Simulation summary

formula; symmetry; case; functional; surface energy γ [J/m^2]
IrO3; P6322; (11-20) facet; r²SCAN; 1.29